Calculated properties

rhodium–hafnium neutral-atom pair in isolation, lowest electronic state found, classical scattering by the repulsive part of the potential, Hf striking Rh at rest, by laboratory energy | scalar-relativistic r2SCAN (remark: not checked against measurements) | nuclear stopping cross-section Sn(E) at E = 273 eV: 590 eV Å² | nuclear stopping cross-section Sn(E) at E = 820 eV: 1210 eV Å² | nuclear stopping cross-section Sn(E) at E = 2735 eV: 2420 eV Å² | nuclear stopping cross-section Sn(E) at E = 8204 eV: 4120 eV Å²
coordination of the C3H3N2⁻ anion to [Au(H2O)2]⁺ in water to yield neutral [Au(C3H4N2)(OH)] and release one H2O, ligand, in any protonation state: pyrazole | ωB97M-V/SMD//B3LYP-D4 with no outer waters (remark: this method missed its lab check; the method's mean absolute error on like measurements is 8.1 log units) | log10 of the association constant at 25 °C: 26.3 | ΔrG° at 25 °C: -150.2 kJ mol⁻¹
clean GaAs(001) with the β2(2×4) reconstruction, reaction SiH4(g) → SiH3* + H* (dissociative adsorption) at the two atoms of one dimer (bare As and bare As), the dimer is a top one, 2.55 nm² cell | transition-state theory on ωB97M-V//r2SCAN+rVV10 (remark: r2SCAN+rVV10 missed its lab check on barriers; a lower path may exist) | common logarithm of the barrier-crossing frequency per free site, in s⁻¹, from the gas at 1 Torr and 400 °C: -12.6 | common logarithm of the barrier-crossing frequency per free site, in s⁻¹, from the gas at 1 Torr and 550 °C: -9.6 | common logarithm of the barrier-crossing frequency per free site, in s⁻¹, from the gas at 1 Torr and 700 °C: -7.6 | log10 k (s⁻¹) for barrier crossing from the adsorbed state, 400 °C: -6.2 | log10 k (s⁻¹) for barrier crossing from the adsorbed state, 550 °C: -2.8 | log10 k (s⁻¹) for barrier crossing from the adsorbed state, 700 °C: -0.5
Ga2V3N in P4_132, r2SCAN structure | r²SCAN (remark: a lower, magnetic state may exist) | Fermi velocity averaged over the Fermi surface: 1.61 ×10⁵ m/s
hydrogen–tantalum neutral-atom pair in isolation, lowest electronic state found, relative to the separate atoms | scalar-relativistic r2SCAN (remark: not checked against measurements) | interaction energy at a separation of 0.3 Å: 492.1 eV | interaction energy at a separation of 0.35 Å: 337.0 eV | interaction energy at a separation of 0.4 Å: 239.1 eV
amorphous In-Ga-Zn-O (In:Ga:Zn = 2:1:3), O atom (neighbours Ga at 1.79 Å (which has 4 O), In at 2.15 Å (6 O), In at 2.16 Å (6 O); 3.67 Å from the defect) at an O vacancy (charge 0; the missing O was bonded to 1 In and 2 Zn; nearest metals In at 1.2 Å, Zn at 2.3 Å, Zn at 2.4 Å, In at 3.0 Å and Zn at 3.1 Å) | r²SCAN (remark: not checked against measurements; a learned potential made the glass; includes a lasting rearrangement of the glass; with the core hole its sign may differ) | initial-state O 1s core-level shift (CLS) from the mean O binding energy in the defect-free film: -0.13 eV | initial-state O 1s core-level shift (CLS) from the same atom's binding energy in the pristine structure: -0.61 eV
alpha-alumina, Ge–C defect pair (Ge_{Al}–C_{Al}), charge +2, C3 symmetry, local vibrational mode: the 2nd highest of 2, mostly of atoms other than the defect's C | RPBE at r2SCAN's lattice (remark: its lab check passed, but had no case like this) | harmonic vibrational wavenumber: 1024 cm-1
gaseous ZnMe(NEtMe)⁻, doublet, anion of: (ethylmethylamido)(methyl)zinc | ωB97X-D3(BJ) (remark: the ion is at best metastable) | centre-to-ligand Zn–C distance: 2.032 angstrom | R_Zn–N: 1.927 angstrom | C–Zn–N angle: 122 deg